Calculated properties

AgIr2S4 (space group #227); r²SCAN; plasma frequency 2.09 eV; rms Fermi velocity 2.03 ×10⁵ m/s; resistivity times mean free path 24.2 ×10⁻¹⁶ Ω m²